* hafnium ditelluride (HfTe2) (P-3m1): DFT (LDA) N(E) within ~0.4 eV of EF 0.323 states/eV per atom
* Pb2SeTe (P4/nmm), +0.8% biaxial strain in the (001) plane: DFT-r2SCAN strain energy 1.595 meV per atom, average in-plane stress (σxx + σyy)/2 (tensile > 0) 0.969 GPa
* O8Sn2TiV (Immm): DFT-PBEsol lowest zone-center optical phonon frequency (negative if imaginary) -88.65 cm⁻¹
* Al4BaS4Se4Sr (C222): DFT-PBEsol (remark: without LO-TO splitting) highest optical phonon frequency at Γ 473 cm⁻¹